First-principles data

[LDA] indium gallium magnesium oxide InGaMgO4 (R3m): electron effective mass = 0.24 electron masses
[r²SCAN] iridium gallium boride Ir2GaB (Cmcm): lattice constant a = 2.868 Å, lattice constant b = 12.31 Å, lattice constant c = 5.634 Å, density = 15.52 g/cm³, mean distance to the nearest neighbour = 2.311 Å
[r2SCAN+D3(BJ)] Ga3AlSe2S2 (P3m1), +2.4% uniaxial strain along [1-100], other dimensions held: electron effective mass = 0.49 electron masses
[PBEsol] titanium selenide Ti3Se4 (C2/m), at 4 GPa: density of states within about 0.2 eV of the Fermi level = 0.752 states/eV per atom
[r2SCAN+rVV10] intermetallic FeIr8 (I4/mmm): magnetic moment = 0.22 μB per atom
[PBEsol+DMFT] magnesium cobalt bismuth oxide MgCo2BiO6 (R3), at 16 GPa: largest lasting moment of a d shell in the paramagnet = 0.125 μB, largest instantaneous moment of a d shell = 1.212 μB, mass enhancement of the quasiparticles = 1.199
[LDA] CsRb2MnO4 (I-42m), at 1.5 GPa: largest spin moment on one atom = 1.526 μB
[r2SCAN+rVV10] tantalum niobium palladium telluride TaNbPdTe6 (Cm): density of states within about 0.2 eV of the Fermi level = 0.273 states/eV per atom
[rVV10] C22H18N4O6S2 (P21/c), +1.5% uniaxial strain along [100]: hole mass (harmonic mean over directions) = 3.805 m_e, energy relative to the unstrained cell = 0.227 meV/atom, uniaxial stress, positive in tension = 0.462 GPa
[PET-OMAD-S (machine-learned potential)] zirconium titanium aluminum phosphide ZrTi5AlP2 (Amm2) (remark: without LO-TO splitting): highest zone-center phonon = 457 cm⁻¹
[SOGGA] intermetallic NbAg3 (Fm-3m): calculated band gap = 0.00 eV
[PET-OMat-S (machine-learned potential)] scandium rhodium cobalt boride ScRh2CoB (P4/mmm) (remark: without LO-TO splitting): highest zone-center phonon = 599 cm⁻¹